Computed values

ordered YTa0.5Nb0.5O4 [#5], neutral niobium vacancy (VNb), 48-atom cell; DFT-PBEsol; average outward breathing displacement of the defect's nearest neighbours: 0.190 angstrom; maximum atomic displacement in the host lattice: 0.381 angstrom
Cu2InAlO4 [P-3m1]; MACE-MPA-0 (machine-learned potential); bulk elastic modulus: 130 GPa
ordered Ge0.2Si0.8 [#8], aluminum incorporated on the silicon sublattice (AlSi) (site 6 of 8), 1 in 24; DFT (r2SCAN); energy of substitution: 0.79 eV
marcasite-type ruthenium diantimonide, (100) facet, 15.0 Å film; LAK (remark: doubtful: it includes the strain energy of another functional's geometry); specific surface energy: 1.51 J/m²
SiP, neutral Si-on-P antisite (site 3 of 3) in a sheet, 36-atom cell, P-rich; MACE-MPA-0 (machine-learned potential); energy of formation: 1.41 eV
ordered Sn0.5Ge0.5C [#11]; PET-OMat-S (machine-learned potential); atomic volume: 14.7 Å³ per atom
SnGeSi4O12 [#5]; DFT-PBEsol; formation energy from the elements: -2.42 eV atom⁻¹
ordered Sn0.75Ge0.25O2 [#47], neutral oxygen vacancy (VO) (site 3 of 4), 24-atom cell, from the pure elements; SevenNet-0+D3(BJ) (machine-learned potential); energy of formation: 4.66 eV
Cs2Pt3Se4 [#69]; rev-vdW-DF2; computed energy gap: 1.14 eV
NiAs-type chromium monoantimonide, (10-10) facet, 13.7 Å film; WC; E_vac − EF: 4.75 eV
ZnCu2O3 [#59]; DFT-PBE; DOS within ~0.4 eV of EF: 0.360 states/eV per atom
YSi2TaO8 [#82]; DFT (r2SCAN) (remark: doubtful: it includes the strain energy of another functional's geometry); formation energy from the elements: -3.14 eV atom⁻¹
Sc2Ge2S5 [P-3m1], sheet, 1 layer; DFT (LDA); hole effective mass (harmonic mean over directions): 1.391 m_e
SnWS2TeSe [P3m1], neutral Se vacancy, 24-atom cell, from the pure elements; vdW-DF-cx (remark: doubtful: it includes the strain energy of another functional's geometry); energy of formation: 0.55 eV
PtPdTe4 [#164], sulfur incorporated on the tellurium sublattice (STe) (next to 3 Pt), 1 in 16; PET-OMAD-S (machine-learned potential); energy of substitution: 0.33 eV
ordered W0.5Mo0.5 [#65], (010) facet, 13.5 Å film; DFT-PBEsol (remark: doubtful); DOS within ~0.2 eV of EF: 0.709 states/eV per atom